First-principles data

## Al/F co-substituted anatase TiO2 with 1 Al on the Ti sublattice and 1 F on the O sublattice per 8 f.u., lowest-energy configuration in the search, zero-stress geometry, symmetry Cm
r2SCAN+rVV10 results
remark: not checked against measurements
min. lattice const.: 3.757 Å
intermediate lattice parameter: 3.765 Å
longest cell parameter: 9.490 Å
volume per formula unit: 33.55 Å3
greatest distance of any atom from its ideal site: 0.16 Å

## a free-standing (111) film of 2 cation layers cut from polar orthorhombic (Pca21) ZrO2, polar axis c, with 4 H2O taken up on each face per 46 Å² cell
r2SCAN on r2SCAN+rVV10 geometries results
remark: not checked against measurements; some molecules are loosely bound and turn easily; sensitive to the arrangement of H
vacuum level on the side the polarization points toward minus that on the opposite side: -0.30 eV

## unpassivated monoclinic HfO2(-111) surface, reaction MoF6 → MoF5* + F* (dissociative adsorption), cell cross-section 1.31 nm² parallel to the surface
RPBE//r2SCAN+rVV10 results
remark: r2SCAN+rVV10 missed its lab check on barriers; a higher saddle may lie on the way; a lower path may exist; the saddle covers only a later part of the step
energy barrier measured from the start of the path: 1.21 eV
ETS − E(separated reactants): -1.38 eV
ΔE‡_overall, largest rise from any state to a subsequent one: 1.30 eV

## mono-H-terminated Si(100)-(2×1) (one H bonded to each dimer atom), etch step (*Si)2SiCl2 + HCl(g) → (*Si)SiCl3 + *SiH (HCl breaking the Si-Si back bond; once the site has reacted with 1 HCl), simulation cell with a 1.18 nm² cross-section parallel to the surface
rev-vdW-DF2//r2SCAN+rVV10 results
remark: r2SCAN+rVV10 missed its lab check on barriers; a higher saddle may lie on the way; a lower path may exist; other bonds change too
E(TS) − E(adsorbed state): 1.73 eV
ETS − E_separated reactants: 1.55 eV
energy barrier of the back reaction from an intermediate: 1.27 eV

## gas-phase dissociation MoCpH(CO) → MoH(CO) + Cp
r2SCAN-D4//ωB97X-D3(BJ) results
remark: not checked against measurements
BDE(0 K): 3.82 eV

## cubic cobalt disilicide (space group Fm-3m), free-standing 0.92 nm thick (111) film, 9 atomic layers thick, terminated on each side by Si 0.77 Å above the next Co plane before relaxation, current in the [1-21] direction at 300 K
RPBE on rescaled r2SCAN geometries results
remark: not checked against measurements
ballistic Landauer conductance per width: 11.5 G₀/nm
ballistic Landauer conductance per cross-sectional area G/A: 0.959 ×10¹⁵ S/m²
per-area ballistic conductance ratio (G/A)/(G/A)_bulk: 1.20
ratio of electrical conductivity to that of the bulk for a common constant relaxation time: 0.747

## hexagonal tantalum mononitride (space group P-6m2), O trapped at a vacancy of N, O with 6 Ta and 8 N neighbors, including N vacancy formation, chemical potentials from gaseous O2 for O and the pure element for N
DFT-r2SCAN results
remark: not checked against measurements
solution energy without ZPE correction: -0.70 eV
ZPE-corrected solution energy: -0.67 eV

## cobalt–selenium neutral-atom pair in isolation, classical trajectories on the repulsive branch of the lowest potential curve found, at the stated c.m. energy
scalar-relativistic CCSD(T) results
remark: not checked against measurements; less sure, as one determinant describes the pair poorly
σMT(E = 100 eV): 3.62 Å²

## amorphous form of InGaZnO4, O atom (bonded to 1 In and 2 Ga at 1.86 to 2.33 Å), defect-free, melt-quenched sample 8
r2SCAN with semicore states results
remark: such values missed their lab check; a learned potential made the glass
electric quadrupole coupling constant C_Q of the O-17 nucleus: 6.24 MHz

## H-terminated Si(001)-(2×1) except at the reaction site, reaction Cl* + H* → HCl(g) (recombinative desorption) at neighbouring atoms of two dimers in one row (Si-Cl and Sn-H), cell cross-section 2.36 nm² parallel to the surface
r2SCAN+rVV10 results
remark: not checked against measurements
energy change of reaction, final state = separated products: 2.55 eV
energy change of reaction up to the adsorbed products: 2.21 eV
ΔE_des of the gaseous product: 0.34 eV

## non-crystalline In-Ga oxide of metal composition In:Ga = 3:1, In atom (bonded to 5 O; to 6 O without the defect; 3.58 Å from the defect) at an O vacancy (charge 0; the missing O was bonded to 4 In; nearest metals In at 1.9 Å, In at 2.1 Å, In at 2.3 Å, In at 3.0 Å and Ga at 3.2 Å)
DFT-r2SCAN results
remark: not checked against measurements; a learned potential made the glass; it may ionize in a larger cell; with the core hole its sign may differ
In 1s BE shift (initial state only) vs. mean In BE of the defect-free film: 0.24 eV
initial-state In 1s core-level shift (CLS) from the same atom's binding energy in the pristine structure: 0.12 eV

## (10-14) NiCl2 surface, reaction Ni* + 2 Cl* + CO(g) → Ni vacancy + NiCl2(CO)(g) at a top Ni atom (originally bonded to 5 Cl), simulation cell with a 1.44 nm² cross-section parallel to the surface
RPBE//r2SCAN+rVV10 results
remark: not checked against measurements; another spin state is close in energy
net reaction energy per atom removed: 0.74 eV

## zinc blende aluminum arsenide, Al_As center, charge -2, atom: As with 4 Al at 2.42 to 2.49 Å, 4.1 Å from the defect
PBEsol ΔSCF on r2SCAN geometries results
remark: such values missed their lab check
As 3d XPS chemical shift relative to the defect-free host: -0.67 eV

## 1T-hafnium disulphide, H_i center
DD-RSH-CAM results
remark: this method missed its lab check
highest stable charge state: 1 e
lowest stable charge state: -1 e

## HfZrO4 (space group Pc), interstitial O next to interstitial O, polar orthorhombic phase, Hf and Zr in alternate (001) planes, charge 0, on the O site with 2 Zr at 2.04 to 2.16 Å and 1 Hf at 2.13 Å
DFT-r2SCAN results
avg. Bader charge (2 O sites, 1.4 Å from defect center): -0.71 e
Q_Zr (Bader, single atom at r = 1.6 Å from the defect centre): 2.65 e
Q_O (Bader, single atom at r = 1.7 Å from the defect centre): -0.69 e
Bader charge on a single O atom at 2.1 Å from the defect centre, the lower of 2 distinct values there: -1.29 e
O QTAIM charge (single atom, 2.1 Å from the defect centre, higher-valued of 2 site types there): -0.68 e
Q_Zr (Bader, single atom at r = 2.7 Å from the defect centre): 2.66 e

## Ru(0001), with a quarter layer of O in hcp hollows (2×2), C atom (bonded to 3 H and Si; C-Si 1.87 Å) of intact adsorbed SiMe3(NMe2), coverage 0.99 per nm²
PBEsol ΔSCF on r2SCAN+rVV10 geometries results
remark: not checked against measurements
C 1s core-level shift vs. C bound to 3 H and Si in gas-phase DMATMS after adding the work function of the adsorbate-free surface: -0.69 eV

## non-crystalline In-Ga oxide of metal composition In:Ga = 1:2, O atom (bonded to 1 In and 3 Ga at 1.96 to 2.24 Å), defect-free, melt-quenched sample 1
LAK on r2SCAN geometries results
remark: such values missed their lab check; a learned potential made the glass
electric quadrupole coupling constant C_Q of the O-17 nucleus: 3.52 MHz

## wurtzite gallium(III) nitride (space group P63mc), Zn_i center, direction-averaged, q = +2, n_def = 1e20 cm⁻³, carrier-phonon scattering not included
PBEsol (partly with r2SCAN force constants) + T-matrix and Boltzmann transport results
remark: the same calculation in r2SCAN missed its lab check on dopants that give free carriers; the defect's scattering is probably a little low
LTC at 300 K with a 20 nm boundary MFP: 13.7 W/(m K)
LTC at 300 K with a 100 nm boundary MFP: 26.8 W/(m K)
LTC at 300 K with a 1000 nm boundary MFP: 48.9 W/(m K)

## helium–calcium neutral-atom pair in isolation, lowest electronic state found, classical scattering, repulsive part of the potential, He projectile on a stationary Ca target, lab-frame energy
scalar-relativistic r2SCAN results
remark: not checked against measurements
nuclear stopping power per unit atomic number density at 110 eV: 23.9 eV Å²
nuclear stopping power per unit atomic number density at 330 eV: 31.8 eV Å²
nuclear stopping power per unit atomic number density at 1100 eV: 37.6 eV Å²
nuclear stopping power per unit atomic number density at 3300 eV: 33.7 eV Å²

## MgO (space group Fm-3m), Au on Mg's site, in its lowest form at each charge
DFT-HSE06 results
remark: the supercell may bias an open shell's anisotropy; not checked against measurements
defect level E(0/-1) − Ev, hydrostatic strain with ΔV/V₀ = -1.5%: 3.475 eV
defect level E(0/-1) − Ev, hydrostatic strain with ΔV/V₀ = +1.5%: 3.335 eV
charge transition level ε(0/-1) relative to the VBM at -2% biaxial strain in the (001) plane, most favorable defect orientation: 3.679 eV
charge transition level ε(0/-1) relative to the VBM at +2% biaxial strain in the (001) plane, most favorable defect orientation: 3.331 eV
ε(0/-1) − E_VBM for the lowest-energy orientation under [110] uniaxial stress at -1% strain: 3.452 eV
ε(0/-1) − E_VBM for the lowest-energy orientation under [110] uniaxial stress at +1% strain: 3.354 eV

## gas-phase electron-impact dissociative ionization e + PtOCl2 → PtCl2⁺ + O + 2e
PBE0-D3(BJ)//ωB97X-D3(BJ) results
remark: not checked against measurements; a ground state's spin is unsure
thermodynamic threshold energy at 0 K: 12.92 eV

## dissociative ionization of gaseous PH2Br into PH2 + Br⁺ + 2 e⁻ by electron impact
r2SCAN-D4//ωB97X-D3(BJ) results
remark: not checked against measurements
thermodynamic threshold energy at 0 K: 14.51 eV

## amorphous SiO2 with 4.1 OH per nm², N atom (in C12H31MoN4; bonded to 2 C and Mo) of reacted Mo(NtBu)2(NMe2)2 (turned into C12H31MoN4 (with H from the slab, on O)), coverage 0.34 per nm²
r2SCAN ΔSCF on r2SCAN+rVV10 geometries results
remark: not checked against measurements; one small patch, and a learned potential made the glass; the surface is metastable, as it has a lower form; other products may be lower
core-level N 1s binding-energy shift (relative to N bonded to 2 C and Mo in gaseous Mo(NtBu)2(NMe2)2): -0.04 eV
initial-state part of the N 1s shift (relative to N bonded to 2 C and Mo in gaseous Mo(NtBu)2(NMe2)2): 0.60 eV
final-state (screening) part of the N 1s shift (relative to N bonded to 2 C and Mo in gaseous Mo(NtBu)2(NMe2)2): -0.64 eV

## Si28B24N54C8H10 model of amorphous SiBCN with 8 at.% hydrogen, reaction B-C + HF → B-F + H-C of one molecule with one B-C bond, at one 1.59 Å bond picked for a low transition state, with the attacked B bonded to 2 N and 1 C, and the leaving C to 3 B and 1 Si at angles of 99°, 116° and 126° to the bond, at the transition state
r2SCAN+rVV10 results
remark: the glass is a bond-switching model
Bader charge on B at the site of attack: 2.18 e
QTAIM charge of the leaving C atom: -2.47 e
Bader charge on the F atom of the molecule: -0.75 e
Bader charge on the transferred H atom: 0.50 e